Simulation summary

monolayer NbOCl₂ (NbOI₂ type), at +4% strain along the metal-oxygen chain axis with the other axis held, in a form with no polar shift, on the polar form's lattice / DFT (PBEsol) (remark: not checked against measurements) / energy relative to the polar form 354.66 meV per 8-atom cell
monolayer NbOBr₂ (NbOI₂ type), nonpolar phase at the polar phase's lattice constants, under +4% biaxial strain / DFT (PBEsol) (remark: not checked against measurements) / energy relative to the polar form 296.05 meV per 8-atom cell